orthorhombic O2Zr (Pca2_1, #29), biaxial ε∥ = +1.5%, (010) plane; revTPSS; hole mass (harmonic mean over directions): 2.157 m_e
ilmenite-type O3SnZn (R-3, #148), at p = 10 GPa; vdW-DF2; hole mass (harmonic mean over directions): 2.801 m_e
rhombohedral In6O12W (R-3, #148), uniaxial strain ∥ [0001]: +3.6%; r2SCAN; hole mass (harmonic mean over directions): 7.002 m_e; energy relative to the unstrained cell: 8.969 meV/atom; uniaxial stress, positive in tension: 6.400 GPa
SbS2 (C2/m), +1.5% biaxial strain in the (001) plane; LDA (remark: doubtful); hole mass (harmonic mean over directions): 0.271 m_e
monoclinic ordered Sr3Si0.75Ge0.25O (Pm, #6), uniaxial strain ∥ [001]: -3%; r2SCAN; hole mass (harmonic mean over directions): 0.184 m_e; energy relative to the unstrained cell: 6.270 meV/atom; uniaxial stress, positive in tension: -2.616 GPa
monoclinic ordered In0.5Ga0.5P0.75As0.25 (Pm, #6), biaxial ε∥ = +0.75%, (001) plane; PBEsol (remark: doubtful: the gap is so narrow that the bands may be inverted); hole mass (harmonic mean over directions): 0.091 m_e
orthorhombic ordered AlP0.2As0.6Sb0.2 (Imm2, #44), constrained to the Ga5PAs3Sb lattice; HSE06 (remark: doubtful); hole mass (harmonic mean over directions): 0.291 m_e
C18H10Cl2 (P-1), at 2 GPa; r2SCAN+D3(BJ) (remark: doubtful: two programs disagree under rVV10); hole mass (harmonic mean over directions): 2.388 m_e
orthorhombic Al3As5B2 (Imm2, #44); r2SCAN; hole mass (harmonic mean over directions): 0.228 m_e
tetragonal ordered Mg1.5Zn0.5SnO3 (P4mm, #99), at p = 6 GPa; rev-vdW-DF2; hole mass (harmonic mean over directions): 1.143 m_e
trigonal ordered Al0.5Ga0.5N (P3m1, #156), uniaxial strain ∥ [11-20]: -1.2%; PBEsol; hole mass (harmonic mean over directions): 0.611 m_e; energy relative to the unstrained cell: 1.520 meV/atom; uniaxial stress, positive in tension: -3.642 GPa
monoclinic Al2SSe2 (Cc, #9), uniaxial strain ∥ [001]: +0.5%; PBEsol (remark: doubtful); hole mass (harmonic mean over directions): 0.755 m_e
monoclinic F4RbSb (C2, #5); HSE06 (remark: doubtful); hole mass (harmonic mean over directions): 3.690 m_e
cubic InO6PbSbSr (F-43m, #216); WC (remark: doubtful); hole mass (harmonic mean over directions): 1.195 m_e
monoclinic Mg2O4S (P2/c, #13); r2SCAN; hole mass (harmonic mean over directions): 0.482 m_e
monoclinic Al2AsGa4Sb5 (C2, #5); r2SCAN; hole mass (harmonic mean over directions): 0.125 m_e
orthorhombic Al3AsN2 (Cmc2_1, #36), ε_biax = +2.25% in the (001) plane, all other strains zero; TM; hole mass (harmonic mean over directions): 1.001 m_e; energy relative to the unstrained cell: 14.51 meV/atom; mean in-plane stress, positive in tension: 7.503 GPa
rhombohedral BiI6InRb2 (R3, #146); PBEsol; hole mass (harmonic mean over directions): 0.113 m_e; shear modulus (Hill average): 4.14 GPa; Young's modulus (Hill average): 11.25 GPa; elastic constant C11: 20.99 GPa; elastic constant C12: 12.75 GPa
rhombohedral GdHO (R-3m, #166), biaxial ε∥ = -1.5%, (0001) plane; PBEsol; hole mass (harmonic mean over directions): 0.807 m_e; largest spin moment on one atom: 6.775 μB; energy relative to the unstrained cell: 5.070 meV/atom; mean in-plane stress, positive in tension: -4.045 GPa
orthorhombic BiInO3 (Pna2_1, #33), uniaxial strain ∥ [010]: +1.6%, transverse dimensions constant; r2SCAN (remark: doubtful); hole mass (harmonic mean over directions): 3.057 m_e
triclinic AgI6Na (P-1, #2), ε_biax = +1.5% in the (001) plane, all other strains zero; PBEsol (remark: doubtful); hole mass (harmonic mean over directions): 0.277 m_e
orthorhombic CH4N2Se (P2_12_12, #18); r2SCAN+D3(BJ) (remark: doubtful); hole mass (harmonic mean over directions): 1.253 m_e
cubic NaO6Ra2Re (Fm-3m, #225); MS-PBEl (remark: doubtful); hole mass (harmonic mean over directions): 3.604 m_e
monoclinic ordered AlP0.4As0.2Sb0.4 (Cc, #9); PBEsol (remark: doubtful: it relaxed to a cell whose proportions differ from the given one's by over 8%); hole mass (harmonic mean over directions): 0.301 m_e; energy relative to the Imm2 order: -4.170 meV/atom